Crystal, Space group, Method, Result
monoclinic V10Fe, C2/m, DFT (r2SCAN), average atomic basin volume of vanadium from Bader analysis 12.7 Å³; average atomic basin volume of iron from Bader analysis 16.1 Å³
TaWMo, P3m1, DFT (r2SCAN), average atomic basin volume of tantalum from Bader analysis 15.0 Å³; average atomic basin volume of tungsten from Bader analysis 18.0 Å³; average atomic basin volume of molybdenum from Bader analysis 16.2 Å³
tetragonal Y2CuAu4Ga3, P-4m2, DFT (r2SCAN), average atomic basin volume of yttrium from Bader analysis 16.6 Å³; average atomic basin volume of copper from Bader analysis 14.4 Å³; average atomic basin volume of gold from Bader analysis 24.9 Å³; average atomic basin volume of gallium from Bader analysis 15.3 Å³
monoclinic C3H9NOSi, P2_1/c, r²SCAN+rVV10, average atomic basin volume of nitrogen from Bader analysis 14.3 Å³; average atomic basin volume of hydrogen from Bader analysis 8.6 Å³; average atomic basin volume of silicon from Bader analysis 5.0 Å³; average atomic basin volume of carbon from Bader analysis 9.4 Å³; average atomic basin volume of oxygen from Bader analysis 14.1 Å³
orthorhombic Ca2MnSe3, Pnma, DFT (r2SCAN), average atomic basin volume of calcium from Bader analysis 14.5 Å³; average atomic basin volume of manganese from Bader analysis 13.8 Å³; average atomic basin volume of selenium from Bader analysis 35.2 Å³
monoclinic Ag6SF5, C2/m, DFT (r2SCAN), average atomic basin volume of silver from Bader analysis 17.1 Å³; average atomic basin volume of sulfur from Bader analysis 17.9 Å³; average atomic basin volume of fluorine from Bader analysis 12.0 Å³
K2Ca4USi4O16, P-1, DFT (r2SCAN), average atomic basin volume of potassium from Bader analysis 21.7 Å³; average atomic basin volume of calcium from Bader analysis 12.3 Å³; average atomic basin volume of uranium from Bader analysis 14.5 Å³; average atomic basin volume of silicon from Bader analysis 2.8 Å³; average atomic basin volume of oxygen from Bader analysis 17.1 Å³
NbPdSn, P63/mmc, DFT (r2SCAN), average atomic basin volume of niobium from Bader analysis 15.8 Å³; average atomic basin volume of palladium from Bader analysis 18.8 Å³; average atomic basin volume of tin from Bader analysis 19.1 Å³
Na2Nb2(P2O7)3, P63/m, DFT (r2SCAN), average atomic basin volume of sodium from Bader analysis 8.3 Å³; average atomic basin volume of niobium from Bader analysis 8.8 Å³; average atomic basin volume of phosphorus from Bader analysis 2.9 Å³; average atomic basin volume of oxygen from Bader analysis 17.2 Å³
LaRhSbO6, P312, DFT (r2SCAN), average atomic basin volume of lanthanum from Bader analysis 19.4 Å³; average atomic basin volume of rhodium from Bader analysis 11.0 Å³; average atomic basin volume of antimony from Bader analysis 9.1 Å³; average atomic basin volume of oxygen from Bader analysis 14.1 Å³
monoclinic Au3O2(CO3)2, P2_1/c, DFT (r2SCAN), average atomic basin volume of gold from Bader analysis 18.9 Å³; average atomic basin volume of carbon from Bader analysis 3.4 Å³; average atomic basin volume of oxygen from Bader analysis 14.2 Å³
cubic VFeCoGe, F-43m, DFT (r2SCAN), average atomic basin volume of vanadium from Bader analysis 9.4 Å³; average atomic basin volume of iron from Bader analysis 11.8 Å³; average atomic basin volume of cobalt from Bader analysis 11.6 Å³; average atomic basin volume of germanium from Bader analysis 13.9 Å³
orthorhombic K2Ir(NH3)Cl5, Pnma, DFT (r2SCAN), average atomic basin volume of potassium from Bader analysis 22.1 Å³; average atomic basin volume of iridium from Bader analysis 14.8 Å³; average atomic basin volume of nitrogen from Bader analysis 13.5 Å³; average atomic basin volume of hydrogen from Bader analysis 3.5 Å³; average atomic basin volume of chlorine from Bader analysis 31.4 Å³
tetragonal UZr4N5, I4/m, DFT (r2SCAN), average atomic basin volume of uranium from Bader analysis 15.9 Å³; average atomic basin volume of zirconium from Bader analysis 11.9 Å³; average atomic basin volume of nitrogen from Bader analysis 12.3 Å³
Li2CdW2O8, P-1, DFT (r2SCAN), average atomic basin volume of lithium from Bader analysis 3.1 Å³; average atomic basin volume of cadmium from Bader analysis 13.7 Å³; average atomic basin volume of tungsten from Bader analysis 9.1 Å³; average atomic basin volume of oxygen from Bader analysis 13.6 Å³
Ba2Pt3RuO12, R-3m, DFT (r2SCAN), average atomic basin volume of barium from Bader analysis 26.8 Å³; average atomic basin volume of platinum from Bader analysis 12.0 Å³; average atomic basin volume of ruthenium from Bader analysis 9.0 Å³; average atomic basin volume of oxygen from Bader analysis 12.5 Å³
tetragonal AgSnSeF, P4/nmm, DFT (r2SCAN), average atomic basin volume of silver from Bader analysis 18.4 Å³; average atomic basin volume of tin from Bader analysis 20.2 Å³; average atomic basin volume of selenium from Bader analysis 26.2 Å³; average atomic basin volume of fluorine from Bader analysis 13.2 Å³
MnFeCoGe, F-43m, DFT (r2SCAN), average atomic basin volume of manganese from Bader analysis 10.0 Å³; average atomic basin volume of iron from Bader analysis 11.2 Å³; average atomic basin volume of cobalt from Bader analysis 11.2 Å³; average atomic basin volume of germanium from Bader analysis 13.2 Å³
monoclinic C8H16N6NiO4, P2_1/c, r²SCAN+rVV10, average atomic basin volume of nickel from Bader analysis 12.9 Å³; average atomic basin volume of carbon from Bader analysis 6.5 Å³; average atomic basin volume of oxygen from Bader analysis 14.0 Å³; average atomic basin volume of nitrogen from Bader analysis 14.3 Å³; average atomic basin volume of hydrogen from Bader analysis 5.6 Å³
SrV2F6, P-31m, r²SCAN+U, average atomic basin volume of strontium from Bader analysis 17.6 Å³; average atomic basin volume of vanadium from Bader analysis 10.3 Å³; average atomic basin volume of fluorine from Bader analysis 15.8 Å³
tetragonal Hf4Ir3Zn, I4/mmm, DFT (r2SCAN), average atomic basin volume of hafnium from Bader analysis 13.1 Å³; average atomic basin volume of iridium from Bader analysis 25.1 Å³; average atomic basin volume of zinc from Bader analysis 15.1 Å³
monoclinic Pb2CeF8, C2/m, r²SCAN+rVV10, average atomic basin volume of lead from Bader analysis 19.1 Å³; average atomic basin volume of cerium from Bader analysis 14.8 Å³; average atomic basin volume of fluorine from Bader analysis 12.9 Å³
hexagonal Ca2Au6Sn3, P-62m, DFT (r2SCAN), average atomic basin volume of calcium from Bader analysis 15.4 Å³; average atomic basin volume of gold from Bader analysis 26.2 Å³; average atomic basin volume of tin from Bader analysis 23.2 Å³
tetragonal Mn6CoRh, P4/mmm, DFT (r2SCAN), average atomic basin volume of manganese from Bader analysis 12.4 Å³; average atomic basin volume of cobalt from Bader analysis 14.1 Å³; average atomic basin volume of rhodium from Bader analysis 18.9 Å³